DFT results

In2SeS in P-3m1 was studied in PBE+D3, where its calculated largest eigenvalue gap in the neighborhood of the Fermi level equals 0.616 eV and its calculated energy separation between the highest filled and lowest empty states equals 0.616 eV.
When InSe (phase not stated) is measured, the formation enthalpy is -118 kJ/mol (powder, 298.15 K, uncertainty 13 kJ/mol, auxiliary data not documented, oxygen combustion calorimetry). Within r²SCAN+D3(BJ), beta-InSe is found to have a formation enthalpy of -0.67 eV per atom.
A 2D form of ordered BiSbSe<sub>1.5</sub>Te<sub>1.5</sub> in Pm, No. 6 (2-layer slab) was studied in PBEsol+D3(BJ) (remark: doubtful), where its conduction band minimum below the vacuum level equals 5.00 eV.
Ta substituting for Nb (site 2 of 3) in HfNb3Al2C2 in P3m1 (1 in 12) was studied in LAK, where its density of states N(E) averaged over approximately E<sub>F</sub> ± 0.4 eV equals 0.326 states/eV per atom.
Within DFT-LDA, the (11-20) surface of TiAlO3 in R3c, #161 (7.4-Å-thick slab) is found to have a magnetic moment per atom of 0.20 μB/atom.
Within GGA-PBE, the (001) surface of TlCl in Fm-3m (16.3 Å film) is found to have an ionization potential of 5.47 eV.
Within GGA-PBEsol, Sn substituting for Fe in ScBi2FeO6 in R3 (1 in 4) (remark: not the ground state) is found to have a total spin moment m<sub>s</sub> of the cell of 14 μ_B and a maximum site-projected spin moment of 3.556 μ_B.
The (100) facet of tetragonal rutile VO<sub>2</sub> (film 11.3 angstroms in thickness) was studied in GGA-PBEsol, where its density of states N(E) averaged over approximately E<sub>F</sub> ± 0.2 eV equals 0.439 states/eV per atom.
Ni<sub>2</sub>Ge in Pnma, No. 62 was studied in r2SCAN meta-GGA, where its density of states N(E) averaged over approximately E<sub>F</sub> ± 0.4 eV equals 0.464 states/eV per atom.
The (100) surface of Si5CGe4 in Imm2 (3.7 Å film) was studied in GGA-PBEsol, where its surface energy γ equals 0.92 J/m^2.
ordered YSc<sub>0.5</sub>Al<sub>1.5</sub>N<sub>3</sub> in Pmmm, No. 47 was studied in PET-OMat-S (machine-learned potential) (remark: doubtful: the cell and its end members may not have kept one structure), where its enthalpy of mixing ΔH<sub>mix</sub> from the Pmmm end members YSc<sub>2</sub>N<sub>3</sub> and YAl<sub>2</sub>N<sub>3</sub> equals 104.2 meV per atom.
Within r2SCAN meta-GGA, the (100) facet of ordered InP<sub>0.8</sub>As<sub>0.2</sub> in Imm2, No. 44 (film 6.4 angstroms in thickness) (remark: doubtful: it includes the strain energy of another functional's geometry) is found to have a surface energy γ of 0.73 J/m^2.